First-principles data

tetragonal AgBCl4 (space group I-4, No. 82) by PBEsol => formation energy -0.82 eV/atom